{"formula": "Zn3WN4", "sg": "#186", "case": "Ga_Zn center", "xc": "the study of a defect in HSE06 (on r2SCAN's structures)", "gallium donor binding energy below the conduction band edge with the HSE06 hybrid functional [eV]": 0.46, "depth of the deepest CTL from the closest band edge (HSE06 hybrid functional) [eV]": 0.46}